Calculated properties

Ba8Pt3Ag (R-3m) | r2SCAN+rVV10 | exfoliation energy 31.5 meV/Å² | exfoliation energy 194 meV/atom | layer states at Fermi level 0.86 per eV per atom | layer work function 2.62 eV | layer net moment 0.96 μB per formula unit
Sr2Ni3 (P-3m1) | r2SCAN+rVV10 | exfoliation energy 54.7 meV/Å² | exfoliation energy 156 meV/atom | layer states at Fermi level 0.65 per eV per atom | layer work function 3.07 eV | layer net moment 1.09 μB per formula unit
Ba2Rh2SnSi (P4mm) | r2SCAN+rVV10 | exfoliation energy 39.5 meV/Å² | exfoliation energy 118 meV/atom | layer states at Fermi level 0.85 per eV per atom | layer step in vacuum level 0.22 eV | layer net moment 0.25 μB per formula unit
gold(I) iodide (P4_2/ncm) | r2SCAN+rVV10 | exfoliation energy 17.1 meV/Å² | exfoliation energy 77 meV/atom | layer ionisation energy 5.01 eV
C7H5CuN4S (P2_1/c) | r2SCAN+rVV10 | exfoliation energy 10.4 meV/Å² | exfoliation energy 7 meV/atom | layer ionisation energy 3.00 eV | layer electron affinity 1.42 eV
Hf2TiTe6 (C2/m) | r2SCAN+rVV10 | exfoliation energy 18.2 meV/Å² | exfoliation energy 80 meV/atom | exfoliation energy from a better stacking 20.9 meV/Å² | layer states at Fermi level 0.29 per eV per atom | layer band overlap 0.31 eV
La3C2 (P-3m1) | r2SCAN+rVV10 | exfoliation energy 59.4 meV/Å² | exfoliation energy 149 meV/atom | layer states at Fermi level 0.41 per eV per atom | layer work function 3.19 eV | layer net moment 0.58 μB per formula unit
GaBi (P4/nmm) | r2SCAN+rVV10 | exfoliation energy 27.7 meV/Å² | exfoliation energy 106 meV/atom | layer states at Fermi level 0.39 per eV per atom | layer work function 4.04 eV | layer thickness between outermost nuclei 3.87 Å
dichromium pentoxide (Cmcm) | r2SCAN+U+rVV10 | exfoliation energy 7.8 meV/Å² | exfoliation energy 22 meV/atom | exfoliation energy without relaxing the layer 11.8 meV/Å² | exfoliation energy from a better stacking 15.1 meV/Å²
AuTiF6 (P-1) | r2SCAN+U+rVV10 | exfoliation energy 22.8 meV/Å² | exfoliation energy 78 meV/atom | layer ionisation energy 8.37 eV
EuTc2O8 (P-3m1) | r2SCAN+rVV10 | exfoliation energy 25.5 meV/Å² | exfoliation energy 81 meV/atom | layer ionisation energy 5.49 eV | layer electron affinity 5.36 eV
BaCaBiI (R-3m) | r2SCAN+rVV10 | exfoliation energy 12.2 meV/Å² | exfoliation energy 37 meV/atom | layer ionisation energy 5.51 eV